First-principles data

GGA-PBEsol run on Sc2ZnS in Cmcm finished: D(E) averaged from about 0.2 eV below to about 0.2 eV above EF = 0.619 states/eV per atom
r²SCAN run on cubic TiAgF6 in #225 finished: D(E) averaged from about 0.2 eV below to about 0.2 eV above EF = 0.679 states/eV per atom
LDA run on orthorhombic ReHfSe4 in #65 finished: D(E) averaged from about 0.2 eV below to about 0.2 eV above EF = 0.907 states/eV per atom, spin polarization P close to the Fermi level = -15.13 %, largest local spin magnetic moment μ_spin = 0.400 μ_B
LDA run on hexagonal Sc2PBi in #194 finished: D(E) averaged from about 0.2 eV below to about 0.2 eV above EF = 0.525 states/eV per atom, G_VRH = 29.75 GPa, E_VRH = 80.16 GPa, elastic stiffness coefficient c11 = 100.9 GPa, elastic stiffness coefficient c12 = 75.55 GPa, elastic stiffness coefficient c13 = 76.65 GPa
r2SCAN+SOC run on orthorhombic Y4Pt3Ga in #25, +2% biaxial strain in the (001) plane finished: D(E) averaged from about 0.2 eV below to about 0.2 eV above EF = 0.610 states/eV per atom
GGA-PBEsol run on Cr7Ge in Pm-3, -1% biaxial strain in the (111) plane finished: D(E) averaged from about 0.2 eV below to about 0.2 eV above EF = 0.931 states/eV per atom, strain energy per atom = 2.716 meV per atom, half-trace of the in-plane stress tensor (compression negative) = -3.798 GPa
HSE06 run on monoclinic AlBPSb in #6, -3% biaxial strain in the (001) plane, other dimensions held (remark: doubtful: the k-mesh, or the interpolation on it, may be too coarse) finished: D(E) averaged from about 0.2 eV below to about 0.2 eV above EF = 0.104 states/eV per atom
GGA-PBEsol run on orthorhombic Fe3GaN in #63, +1.5% biaxial strain in the (001) plane finished: D(E) averaged from about 0.2 eV below to about 0.2 eV above EF = 0.851 states/eV per atom, spin polarization P close to the Fermi level = -55.34 %, largest local spin magnetic moment μ_spin = 1.804 μ_B, strain energy per atom = 4.378 meV per atom, half-trace of the in-plane stress tensor (compression negative) = 4.304 GPa
r²SCAN run on Ta2PdSb3 in P-4m2, on the lattice of Hf2PdSb3 finished: D(E) averaged from about 0.2 eV below to about 0.2 eV above EF = 0.703 states/eV per atom, G_VRH = 45.72 GPa, E_VRH = 118.1 GPa, elastic stiffness coefficient c11 = 134.1 GPa, elastic stiffness coefficient c12 = 73.18 GPa, elastic stiffness coefficient c13 = 66.74 GPa
r²SCAN run on rhombohedral Zr2V2C3 in #160 finished: D(E) averaged from about 0.2 eV below to about 0.2 eV above EF = 0.470 states/eV per atom
HSE06 run on ZnSe in Fm-3m finished: D(E) averaged from about 0.2 eV below to about 0.2 eV above EF = 0.151 states/eV per atom, average band velocity magnitude at EF = 3.985 10⁵ m/s
rev-vdW-DF2 run on WTiS2Se2 in P-6m2, -1.2% biaxial strain in the (0001) plane (remark: doubtful: the average over energy may be far from the value at the Fermi level itself, and can even change the other way) finished: D(E) averaged from about 0.2 eV below to about 0.2 eV above EF = 0.403 states/eV per atom
WC run on tetragonal PtCu3 in #129 finished: D(E) averaged from about 0.2 eV below to about 0.2 eV above EF = 0.498 states/eV per atom
LDA run on monoclinic Sn2Pb7Si in #8 finished: D(E) averaged from about 0.2 eV below to about 0.2 eV above EF = 0.212 states/eV per atom
LDA run on tetragonal FeRhAl2 in #123, on the lattice of FeCoAl2 finished: D(E) averaged from about 0.2 eV below to about 0.2 eV above EF = 0.678 states/eV per atom, average band velocity magnitude at EF = 3.282 10⁵ m/s, spin polarization P close to the Fermi level = -27.16 %, largest local spin magnetic moment μ_spin = 0.239 μ_B
r2SCAN+rVV10+SOC run on monoclinic NbW2S3Te2Se in #8 finished: D(E) averaged from about 0.2 eV below to about 0.2 eV above EF = 0.321 states/eV per atom